Simulation summary

Q: What does r2SCAN+rVV10 give for AlPtW₄Nb₂ (Pm)?
A: The N(E) within ~0.4 eV of E_F is 0.901 states/eV per atom.

Task: estimate the mBEEF result for Ta_Ni⁰ in Ni₃Ta (P6₃/mmc) (24-atom simulation cell).
Answer: N(E) within ~0.4 eV of E_F 0.603 states/eV per atom